First-principles data

| Formula | Space group | Case | experiment | Functional | Remark | Result |
|---|---|---|---|---|---|---|
| CaSi$_2$O$_5$ | P$\bar{1}$ | Si-site B (site 2 of 5), 1 out of 8 | - | r²SCAN+D3(BJ)-ATM | - | net magnetic moment of the simulation cell (spin only) 1 μB; highest spin magnetic moment among all atomic sites 0.638 μB |
| KCdCO3F | P-6c2 | N substituting for O, 1 in 18 | - | r²SCAN+rVV10 | - | substitution energy 4.4 eV |
| Cs3SnPSe7 | P-1 | neutral Cs vacancy (9-fold site), 24-atom cell | - | r²SCAN | - | net magnetic moment of the simulation cell (spin only) 1 μB; highest spin magnetic moment among all atomic sites 0.203 μB |
| LiSbO3 | R-3c | (11-20) surface, 10.4 Å film | - | PET-OMAD-S (machine-learned potential) | - | surface energy per unit area 1.4 J m-2 |
| full-Heusler Co$_2$MnGa | - | - | ordered moment = 3 μB (L21, for Mn) | LDA | - | density of states within about 0.4 eV of the Fermi energy 0.752 states/eV per atom; spin polarization near E$_F$ 61.91 %; highest spin magnetic moment among all atomic sites 2.554 μB |
| Ti$_2$Mo$_2$S$_7$Te | P3m1 | Ti-site In (3-fold site), 1 out of 8 | - | MACE-MPA-0 (machine-learned potential) | doubtful: it includes the strain energy of another functional's geometry | substitution energy 3.0 eV |
| Ta$_2$VMo$_3$ | P4/mmm | (110)-oriented surface, slab thickness = 8.9 Å | - | r²SCAN+SOC | - | work function Φ 4.6 eV |
| Ti$_2$Mo$_2$Rh | I4/mmm | (110)-oriented surface, slab thickness = 4.4 Å | - | GGA-PBEsol | - | surface energy per unit area 2.6 J m-2 |
| Sr$_3$Pt | P312 | Pt-site Ag, 1 out of 6 | - | GGA-PBEsol | - | density of states within about 0.4 eV of the Fermi energy 0.653 states/eV per atom |
| Ti$_4$CoSn | P4/mcc | Sn-site In, 1 out of 4 | - | SevenNet-l3i5 (machine-learned potential) | - | substitution energy 0.1 eV |
| CsCuBr$_3$ | I4/mmm | (100)-oriented surface, slab thickness = 11.0 Å | - | r²SCAN | - | mean distance to the closest neighbouring atom 2.627 angstrom; height difference between the highest and lowest nuclei in the film 10.67 angstrom; smallest interatomic separation 2.302 angstrom |
| orthorhombic perovskite SrSnO$_3$ | Pnma | O-site Br (4-fold site), 1 out of 24 | undoped SrSnO3 (perovskite, Pnma): optical gap = 4.06 eV | HSE06 | - | calculated maximum gap around the Fermi energy 2.791 eV; calculated energy separation between the highest filled and lowest empty states 0.000 eV |